First-principles data

reaction NbCl$_{5}$(g) + 13/4 SiH$_{2}$Cl$_{2}$(g) → NbSi$_{2}$(s) + 5/4 SiCl$_{4}$(g) + 13/2 HCl(g) / rev-vdW-DF2 (remark: this method missed its lab check, putting depositions too far uphill) / E$_{elec}$(products) − E$_{elec}$(reactants): 2.72 eV / reaction free energy ΔG(T = 200 °C, p$_{i}$ = 1 bar for each gas): 0.79 eV / reaction free energy ΔG(T = 300 °C, p$_{i}$ = 1 bar for each gas): 0.42 eV / reaction free energy ΔG(T = 400 °C, p$_{i}$ = 1 bar for each gas): 0.04 eV
aqueous conversion of [Hf(C3H4O3)(OH)2(H2O)3] (pentagonal bipyramidal, singlet, ligand bound by 1 alcohol O and 1 carboxyl O) to [Hf(C3H4O3)(OH)2(H2O)2] (octahedral, singlet, ligand bound by 1 alcohol O and 1 carboxyl O), balanced by liquid water; ligand, in any protonation state: L-lactate / ωB97M-V/SMD//B3LYP-D4 with 12 explicit outer waters and a learned potential's vibrations (remark: not checked against measurements; unsure by about 10 kJ/mol) / standard-state Gibbs free energy change (25 °C): 4.0 kJ/mol
amorphous InGaZnO4 (cooled at 3 K/ps), In atom (bonded to 5 O at 2.09 to 2.19 Å), defect-free, quenched sample 8 / r²SCAN (remark: such values missed their lab check, which had only other elements; a learned potential made the glass; the sign means little, as η is near 1) / QCC C_Q for In-115: 159 MHz / asymmetry parameter η of the electric field gradient tensor: 0.90
conversion of Ta(CH$_{3}$CH(CH$_{2}$)CH$_{3}$)Br$_{4}$* to TaBr$_{4}$* plus CH$_{3}$CH(CH$_{2}$)CH$_{3}$* on the Al$_{3}$Ta(110) slab terminated by aluminum / optB88-vdW//rev-vdW-DF2 (remark: the same calculation in rev-vdW-DF2 missed its lab check; the barrier may be too low, as DFT didn't follow the whole path) / activation barrier relative to the adsorbed reactant: 0.11 eV
Al$_{2}$Au (space group Fm$\bar{3}$m), $\mathrm{V_{Al}}$ / RPBE + dilute-defect thermodynamics (remark: not checked against measurements) / low-temperature effective formation energy at exact stoichiometry: 1.15 eV
GaN with dual cation substitution by Ca (12.5%) and Si (12.5%) in the layered-hexagonal (h-BN-type) phase, layers held planar, stress-free, one quasi-random Ga36Ca6Si6N48 cell / r²SCAN+rVV10 / effective number of nearest neighbors of Ga: 3.8 / average first-shell bond length of Ga: 1.963 Å / effective number of nearest neighbors of Si: 4.1 / average first-shell bond length of Si: 1.832 Å / effective number of nearest neighbors of Ca: 4.7 / average first-shell bond length of Ca: 2.263 Å
second transition state for Si–Ge bond cleavage in SiH$_{2}$(OH)-GeH$_{3}$ (SiGe cluster model) by HF in aqueous solution, 3 further explicit waters, etchant at 1 mol/L, associative path; at this point: Si-Ge breaks / B3LYP-D4/C-PCM / d(Si–Ge) for the bond to the leaving group: 3.373 Å / imag. freq. (abs. value): 66 cm⁻¹
a free-standing (-111) film of 6 cation layers cut from monoclinic (P21/c) HfO2, bare, doped with 2 Nd for Hf and 1 O vacancy per 44 Å² cell, dopants in the second cation layer / PBEsol on r²SCAN+rVV10 geometries (remark: not checked against measurements) / solution energy (taking up hexagonal Nd2O3 and giving off monoclinic HfO2): 0.547 eV per Nd / doping-induced change in the vacuum level difference (dopant-side surface minus opposite surface): 0.05 eV
aqueous half-reaction [PtCl3(OH)(H2O)2] + 2 e⁻ ⇌ [PtCl3(OH)]²⁻ + 2 H2O / ωB97M-V/SMD//B3LYP-D4 with 12 explicit outer waters (remark: the method's mean absolute error on like measurements is 0.19 V) / standard redox potential (vs. SHE): 0.83 V
wurtzite Al$_{0.75}$Sc$_{0.25}$N doped with 25% Ga on the cation sites, stress-free, one quasi-random Al24Sc12Ga12N48 cell / PBEsol (remark: the same calculation in r2SCAN+rVV10 missed its lab check) / electromechanical coupling factor kt²: 12.3 %
amorphous indium gallium zinc oxide with an atomic ratio of In:Ga:Zn = 1:3:2, O atom (neighbours Ga at 1.86 Å (which has 5 O), Ga at 1.89 Å (4 O), Zn at 2.02 Å (4 O); 2.46 Å from the defect) at interstitial H (charge 0; as H on metal; nearest metals Zn at 1.8 Å, Ga at 2.4 Å, Ga at 2.6 Å, Ga at 3.1 Å and Ga at 3.3 Å) / HSE06 on r²SCAN geometries (remark: a learned potential made the glass; this form is never the stable one in HSE06) / s contribution to the local spin moment in the PAW sphere: 0.004 electrons / l = 1 projected spin population in the atom's PAW augmentation sphere: 0.046 electrons
aqueous cleavage of the Ge-O bond of GeH(GeH3)2-OH (a cluster model of germanium) by HF with H3O⁺, 3 further explicit waters, etchant at 1 mol/L, its parts already together, associative path / ωB97M-V/C-PCM//B3LYP-D4 (remark: this method missed its lab check; rough, as its top isn't a saddle) / effective activation Gibbs energy at 25 °C (maximum rise above the lowest preceding minimum, reactants included): 27.5 kJ/mol / log₁₀(k$_{TST}$/s⁻¹) per bond (25 °C, [preassociated etchant] = 1 M): 8.0
clean (110) facet of W, reaction [C5H4N]* + HfI4 → I* + [C5H4N]HfI3* at a full inhibitor layer of pyridine (bound by pyridine → C5H4N* + ½ H2; 4.7 per nm²), 1.48 nm² cell, gas at 10 Pa / transition-state theory on rev-vdW-DF2//r²SCAN+rVV10 (remark: not checked against measurements; from a constrained structure, not a true saddle; with estimated vibrations) / log10[k(250 °C)/s⁻¹] for the adsorbed precursor state reacting: -4.0
C (space group Fd$\bar{3}$m), $\mathrm{O_{C}}$, charge -2, no free-carrier scattering, 1e20 defects/cm³, 300 K, relaxation-time approximation / r²SCAN + T-matrix and Boltzmann transport (remark: this method missed its lab check on dopants that give free carriers) / frequency below which phonons contribute 50% of κ$_{L}$: 5.4 THz / mean free path below which phonons carry 50% of the heat: 1900 nm
clean (110) facet of Mo, tricarbonyl(trimethylenemethane)ruthenium adsorbed on a full inhibitor layer of pyridine (bound by pyridine → C5H4N* + ½ H2; 4.6 per nm²), less one molecule per cell,, 1.54 nm² cell / rev-vdW-DF2//r²SCAN+rVV10 (remark: not checked against measurements) / non-dissociative adsorption energy (negative if bound): -0.44 eV
gaseous YH(OMe)2, name: hydridodimethoxoyttrium / ωB97M-V without VV10//ωB97X-D3(BJ) (remark: not checked against measurements) / isotropic static electronic polarizability: 11.8 Å^3
gas-phase reaction Hf(CH3)2Cp2 + SiH3OH → Hf(OSiH3)(CH3)Cp2 + CH4, second reactant: a molecular model of a lone silanol, in its smallest model; surface modeled: silica / r²SCAN-D4//ωB97X-D3(BJ) (remark: not checked against measurements) / 298 K activation enthalpy for the singlet channel measured from the separated-reactant asymptote: 5.3 kJ/mol
the reaction Pt(MeCp)(CH2)(CH3)2* → Pt(MeCp)(CH3)2* + CH2* on Pt(111) / optB88-vdW//rev-vdW-DF2 (remark: the same calculation in rev-vdW-DF2 missed its lab check) / activation barrier relative to the adsorbed reactant: 0.28 eV
Ni$_{4}$YB (space group P6/mmm) / PBEsol + Boltzmann transport (remark: the same calculation in r2SCAN missed its lab check) / phonon-limited electrical resistivity along a at 295 K: 28.4 μΩ·cm / ρ$_{c}$(295 K), phonon-limited: 9.62 μΩ·cm / directionally averaged electron-phonon resistivity at 295 K: 17.2 μΩ·cm
the Σ99 (771)[1-10] symmetric tilt grain boundary in fcc Ag / r²SCAN (remark: this method missed its lab check; a lower structure may exist; may depend on the cell's size) / interfacial energy of the grain boundary: 0.358 J m⁻² / excess volume per area, ΔV/A: 0.12 Å
amorphous Al$_{2}$O$_{3}$ film on amorphous InGaZnO$_{4}$, model's only O atom bonded to two Al, one Ga and one Zn in the amorphous Al2O3 in a stack / PBEsol on HSE06 geometries (remark: atoms' shifts narrowly missed their lab check; one small model of the interface; the band offset between the layers probably has the wrong sign) / initial-state O 1s BE shift vs. the mean BE inside a-InGaZnO$_{4}$: 0.00 eV
gas-phase dissociative electron attachment e⁻ + GaH2(NMe2) → GaH(NMe2)⁻ + H / CCSD(T)//ωB97X-D3(BJ) (remark: not checked against measurements) / thermochemical threshold at 0 K: 2.18 eV
β-Si3N4(0001) with 6.0 F and 6.0 NH per nm², Al atom (in C4H10AlO; bonded to O and C, and to 2 F of the surface) of reacted AlMe2(OiPr) (split into C4H10AlFO (with F from the slab, on F) and CH3 (on Si)), coverage 0.67 per nm² / HSE06 ΔSCF on r²SCAN+rVV10 geometries (remark: not checked against measurements; other products may be lower) / E$_{B}$(Al 2p3/2) − E$_{B}$(Al 2p3/2 of gaseous AlMe2(OiPr), site bonded to O and 2 C): -0.06 eV
Be-substituted GaN (P63mc, Ga-site dopant fraction 2.78%, dopant concentration 1.2×10²¹ cm⁻³), periodic array of neutral dopants, at the undoped r2SCAN lattice, no spin-orbit coupling / HSE06 on r²SCAN geometries (remark: this method missed its lab check) / Burstein–Moss shift ΔE$_{BM}$ (undoped host, rigid bands, same hole concentration): 0.297 eV / plasma effective mass of holes (undoped host, rigid bands, same carrier density): 1.36 m0 / unscreened plasma energy E$_{p}$ for an equal density of holes in the frozen band structure of the undoped crystal: 1.11 eV
gas-phase dissociative ionization e⁻ + PtMe → Pt + CH3⁺ + 2 e⁻ / CCSD(T)//ωB97X-D3(BJ) (remark: not checked against measurements; a ground state's spin is unsure) / thermochemical threshold at 0 K: 12.78 eV
CdTe (space group F$\bar{4}$3m), Cl_i at the 30° Cd-core Shockley partial, Burgers vector 1/6⟨112⟩, line along ⟨110⟩, glide plane (111), core structure: glide set, unreconstructed, one defect per 18.5 Å of line / r²SCAN (remark: not checked against measurements) / bulk defect level (+1/-1) above E$_{v}$: 0.41 eV
gas-phase addition of HCHO to WO$_{2}$Cl$_{2}$ to form W(HCOO)(OH)Cl$_{2}$ / r²SCAN-D4//ωB97X-D3(BJ) (remark: not checked against measurements; strong spin-orbit coupling is left out) / enthalpy of the singlet transition state for step 2 of 2 relative to the separated reactants at 298 K: 176.8 kJ/mol
CHNH_ads → HCN_ads + H_ads on aluminum-terminated Al$_{3}$Ti(110) / optB88-vdW//rev-vdW-DF2 (remark: not checked against measurements) / reaction energy for separately adsorbed reactants and products: -0.10 eV
one added water molecule (whole or as two hydroxyls) in amorphous In-Ga-Zn oxide (In:Ga:Zn = 3:1:1), mean over sites beside voids, Fermi level at the conduction band minimum, against water vapour / DD-PBE0 (remark: a learned potential made the glass; not checked against measurements, and a related check on crystals missed; without dispersion) / formation energy (charge 0, as two hydroxyls): -0.93 eV / formation energy (charge 0, as a whole molecule): -0.44 eV
gas-phase DEA reaction CHFBrI + e⁻ → CHFI + Br⁻ / B2GP-PLYP-D3(BJ)//ωB97X-D3(BJ) (remark: not checked against measurements) / thermochemical threshold at 0 K: -0.55 eV
the reaction Ir(CH2CHCH2)2* → Ir(CH2CHCH2)(CH2CCH2)* + H* on Si-terminated IrSi(011) (axes b < a < c) / harmonic transition-state theory on rev-vdW-DF2 (remark: this method missed its lab check on barriers) / log10 of the rate constant of the forward reaction in s⁻¹ at 200 °C: 5.0 / log10 of the rate constant of the forward reaction in s⁻¹ at 300 °C: 6.5 / log10 of the rate constant of the forward reaction in s⁻¹ at 400 °C: 7.6 / base-10 logarithm of the per-site reverse rate constant in s⁻¹ at 300 °C and unit coverages: 2.4
gas-phase oxidative addition Rh(C2H4)Cp + H2 → RhH2(C2H4)Cp / CCSD(T)//ωB97X-D3(BJ) (remark: the same calculation in ωB97M-V missed its lab check on transition metals' reaction enthalpies) / enthalpy change of the reaction at 298 K: -117.7 kJ/mol